Simulation summary

compound  space group  method  heat of formation [eV per atom]
BaCo2H6  P6/mmm  DFT (r2SCAN)  -0.24
Cu3VSe2Te2  R3m  MACE-MPA-0 (machine-learned potential)  -0.38